Compound, Symmetry, System, Method, Result
NaSrSb, F-43m, -, rMGGAC, calculated lowest direct band-gap energy E_dir 2.356 eV
SrAg2I4, C2/m, -, HSE06, calculated lowest direct band-gap energy E_dir 3.563 eV; hole conductivity effective mass (directional harmonic mean) 0.788 m_0
ScY3O6, R-3, -, PBEsol, calculated lowest direct band-gap energy E_dir 4.583 eV
TiIn2CaO6, R3, at 3 gigapascals, HSE06, calculated lowest direct band-gap energy E_dir 4.487 eV